AgIr3 in Pm-3m / PET-OMat-S (machine-learned potential) / mixing energy relative to Ir and Ag in the Fm-3m structure 463.1 meV/atom